Calculated properties

HSE run on (100) IrRhW2 surface (I4/mmm), slab thickness = 7.7 Å finished: average DOS within approximately ±0.2 eV of the Fermi level = 0.716 states/eV per atom
r²SCAN run on Al2CY6 (Fm-3m) finished: average DOS within approximately ±0.2 eV of the Fermi level = 0.671 states/eV per atom
GGA-PBEsol run on (100) BaPRu surface (P4/nmm), slab thickness = 8.1 Å finished: average DOS within approximately ±0.2 eV of the Fermi level = 0.686 states/eV per atom
GGA-PBEsol run on Hf2IrO8Ti, (010) thin film, ~10 Å slab cut parallel to {110} of the tetragonal parent structure, with Se occupying the outermost O sites (remark: doubtful) finished: average DOS within approximately ±0.2 eV of the Fermi level = 0.241 states/eV per atom
rVV10 run on (001) uranium dodecaboride surface (Fm-3m), slab thickness = 7.4 Å finished: average DOS within approximately ±0.2 eV of the Fermi level = 0.584 states/eV per atom
LDA run on PdPtSc2, (110) thin film, about 9 Å thick, with nickel in place of the outermost palladium finished: average DOS within approximately ±0.2 eV of the Fermi level = 0.599 states/eV per atom
r²SCAN run on (110) NiRu2Sc3 surface (P4/mmm), slab thickness = 6.7 Å finished: average DOS within approximately ±0.2 eV of the Fermi level = 0.764 states/eV per atom
r²SCAN run on AgAuSc (P4/nmm) finished: average DOS within approximately ±0.2 eV of the Fermi level = 0.316 states/eV per atom